Computed values

GaN (gallium nitride), Cu interstitial defect (Cu$_{i}$), charge +1, atom: Ga with 4 N at 1.90 to 2.05 Å and 1 Cu at 2.37 Å, 2.4 Å from the defect by HSE06 ΔSCF on r2SCAN geometries (remark: such values missed their lab check, which had only other elements) -> Ga 2p binding energy shift with respect to the pristine bulk 0.70 eV
interstitial C at the coincidence interface of tetragonal MoSi2(110) with N-terminated wurtzite AlN(000-1), one solute atom per 0.71 nm², matched at 4:9 surface cells, rotated by 0.1°, AlN strained by -2.8% and -3.1% by RPBE (remark: the same calculation in r2SCAN missed its lab check; an idealized interface, with no sites tried inside the AlN; the fracture surfaces are metastable; the conductor would break within itself first) -> ΔW$_{sep}$ per solute atom (Rice-Wang), solute on the MoSi$_2$ fracture surface, negative for embrittlement -1.63 eV
amorphous SiO2 with 4.1 OH per nm², band of the bend of OH bonded to Si (the highest in wavenumber of 4 such; one mode per cell) at the reacting site before the step O-H* + SiMe2(NMe2)2 → O-SiMe(NMe2)2* + CH4, 1.5 nm² cell by rev-vdW-DF2 (remark: not checked against measurements; one small patch, and a learned potential made the glass) -> integrated IR absorption intensity per cell, polarised along the surface normal 22 km/mol
OH-terminated amorphous Al$_2$O$_3$ (7.2 OH nm⁻²), reaction TiCl4 → TiCl3* + Cl*, supercell area of 1.11 nm² by optB88-vdW//r2SCAN+rVV10 (remark: not checked against measurements; one patch of a glass that a learned potential made; other bonds change too; the slab has a lower form) -> ΔE, separated reactants → adsorbed products -1.28 eV
single gas-phase pair of neutral I and Os atoms, most stable electronic state found, E = 0 for the dissociated atoms by scalar-relativistic CCSD(T) (remark: not checked against measurements; lacks spin-orbit coupling, which matters here) -> E$_{int}$ at R = 2 Å 1.193 eV, E$_{int}$ at R = 2.2 Å -1.434 eV, E$_{int}$ at R = 2.4 Å -2.216 eV
monoclinic HfO2 (space group P21/c), vacancy of Hf next to a vacancy of O, charge -3, spin 1/2, on the O site with 3 Hf at a mean 2.08 Å, about C1 symmetry, nucleus: Hf with 7 O at 2.05 to 2.25 Å, 3.37 Å from the atom with the most spin by HSE (remark: hardly checked against measurements for such a metal; the orbital term is left out, and may be large; the isotropic part lacks core polarization) -> isotropic hyperfine coupling constant of ¹⁷⁷Hf 23.2 MHz, ¹⁷⁷Hf anisotropic hyperfine parameter b (A∥ = a + 2b) -0.51 MHz
outward diffusion of H at the Al-terminated RuAl(100) surface, 1.4 H atoms/nm², from its most stable site 2.15 to 4.3 Å deep to that up to 2.15 Å deep by RPBE on rescaled rev-vdW-DF2 geometries (remark: not checked against measurements) -> overall activation barrier E$_a$ (not ZPE-corrected) 0.23 eV
clean molybdenum (110) surface, reaction Mo(C6H6)2 → C12H11Mo* + H* (by C-H scission) at a full inhibitor layer of bis(dimethylamino)dimethylsilane (bound by SiMe2(NMe2)2 → SiC6H17N2* + ½ H2; 2.0 per nm²), less one molecule per cell,, 1.54 nm² supercell, gas pressure 10 Pa by transition-state theory on optB88-vdW//r2SCAN+rVV10 (remark: not checked against measurements; an unconfirmed saddle; its electronic state is in doubt; the inhibitors move aside, over an unknown barrier; with estimated vibrations) -> decadic logarithm of the reverse reaction rate constant, k in s⁻¹, at 250 °C 11.9
Hf$_3$Cu$_4$Si$_2$ (space group No. 189), DFT-r2SCAN optimised crystal structure by GGA-PBEsol -> ballistic-limit conductance per cross-sectional area, current crossing the (0001) plane 0.260 ×10¹⁵ S/m², ballistic-limit conductance per cross-sectional area, current crossing the (10-10) plane 0.265 ×10¹⁵ S/m², ballistic-limit conductance per cross-sectional area, current crossing the (11-20) plane 0.259 ×10¹⁵ S/m², ballistic-limit conductance per cross-sectional area, current crossing the (10-11) plane 0.274 ×10¹⁵ S/m²
SiC (polytype 4H, P63mc) with 7.6×10²⁰ cm⁻³ of Al impurities at 1.56% occupancy of the Si sublattice, charge-neutral periodic doping, hexagonal site bonded to 4 carbon atoms, cell fixed to the undoped r2SCAN lattice, dopant site symmetry 3m, no spin-orbit interaction by HSE06 on r2SCAN geometries (remark: not checked against measurements; another form is close in energy, and other methods may prefer it) -> valence-band shift ΔE$_v$ relative to the undoped crystal, aligned at the host cores 0.110 eV, Bloch spectral weight of the VB edge 91 %, Al share of the VB edge 1.6 %, change in CBM energy due to doping, with the host atom cores as reference 0.041 eV, CBM spectral weight 100 %, aluminum character of the conduction band edge 0.5 %
shorted MIM capacitor with a wurtzite Al$_{0.67}$Sc$_{0.33}$N(0001) dielectric and Ta(111) electrodes, 8 cation planes thick, ordered alloy with zigzag chains of the rarer cation, bcc Ta strained to fit the film, single domain by r2SCAN+rVV10 (remark: not checked against measurements; the electrode is strained by up to 5.3%; an electrode reconstructed; an interface reacted) -> out-of-plane polarisation at the film centre normalised to the bulk value 97 %
Cl-substituted β-Ga$_2$O$_3$ (C2/m, Cl on O sites, Cl/(Cl+O) = 5.56 at.%, 3.2×10²¹ cm⁻³), periodic array of neutral dopants, site beside 3 Ga (1 of them tetrahedral), at the undoped r2SCAN lattice, no spin-orbit coupling by LAK on r2SCAN geometries (remark: not checked against measurements) -> ε$_F$ − ε$_c$ for the undoped host with a jellium background at matched electron concentration 1.889 eV
rutile tin dioxide, Ta replacing Sn (Ta$_{Sn}$), N$_{defect}$ = 1e20 cm^-3, charge state +1, free-carrier scattering omitted by HSE06 (partly with r2SCAN force constants) + T-matrix and Boltzmann transport (remark: the same calculation in r2SCAN missed its lab check on dopants that give free carriers) -> mean inverse phonon lifetime at 1.5 THz from the defect mass difference alone 0.28 ns⁻¹, mean inverse phonon lifetime at 2 THz from the defect mass difference alone 1.2 ns⁻¹, mean inverse phonon lifetime at 3 THz from the defect mass difference alone 17 ns⁻¹, mean inverse phonon lifetime at 4 THz from the defect mass difference alone 18 ns⁻¹, mean inverse phonon lifetime at 6 THz from the defect mass difference alone 14 ns⁻¹, mean inverse phonon lifetime at 8 THz from the defect mass difference alone 10 ns⁻¹
gas-phase oxidative addition Rh(C2H4)(acac) + NH3 → RhH(C2H4)(acac)(NH2), acac: acetylacetonate by ωB97X-D3(BJ) -> first reactant's Hirshfeld charge on rhodium 0.33 e, bond distance d(N–H) (reactant 2, reacting bond) 1.01 Å, Mayer's bond order for the reacting nitrogen-hydrogen bond in the second-listed reactant 1.00, Hirshfeld atomic charge q(N) in the second reactant -0.33 e
substitutional Nb on the Mo site in freestanding 2H-MoSe$_2$ monolayer by r2SCAN+rVV10 (remark: depends on the cell's size; such values missed their lab check) -> (+/0) thermodynamic transition level above the valence band edge -0.25 eV, (+/0) thermodynamic transition level below the conduction band edge 1.82 eV, defect level ε(+1/0) with respect to the vacuum level -5.83 eV
borophosphosilicate glass (BPSG) with 3 B and 2 P atoms per 14 Si atoms (Si$_{28}$B$_6$P$_4$O$_{75}$ cell), one Cl2 molecule, in the ring of 8 Si, 1 P and 9 O forming one cell's limiting constriction, whose centre lies 2.29 Å from the nearest atom of the undistorted network, shortest contact 2.68 Å for Cl···O by PBE0-D3(BJ) on r2SCAN+rVV10 geometries (remark: not checked against measurements; the glass is a bond-switching model; bonds of the glass change; a lower path may be missing) -> E$_a$ for permeation (highest transition state on the easiest route through the glass vs. the free gas) 2.06 eV, bottleneck energy of the easiest diffusion path through the glass, relative to the most stable site 2.61 eV